First-principles data

According to PBEsol+SOC, PdNiCo$_{4}$Fe$_{6}$ [No. 12] has a magnetic moment of 1.97 μB/atom.